Compound & Method & Remark & Reaction energy E$_{rxn}$, non-interacting separate adsorbates [eV] \\
\hline
ring cleavage of surface-bound cyclo[CCCH$_{2}$CHCCCH$_{2}$CH] to give the open-chain species CCH$_{2}$CHCCCH$_{2}$CHC* on Ir(111) & rev-vdW-DF2 & not checked against measurements & -0.59 \\